Computed values

r2SCAN gives a gold-on-copper substitution (AuCu) in AlCuTi in I4mm, no. 107 (1 in 9) a lattice constant a of 2.853 Å, a lattice constant c of 10.69 Å, a mean distance from the doped site to its 12 nearest neighbours of 2.751 Å and a change in volume per atom of 1.643 %.

PBEsol predicts that a neutral missing silicon atom (VSi) in C<sub>2</sub>MoSi in R3m, no. 160 (28-atom cell) (remark: doubtful: the average over energy may be far from the value at the Fermi level itself, and can even change the other way) has a density of states within about 0.4 eV of the Fermi level of 0.408 states/eV per atom.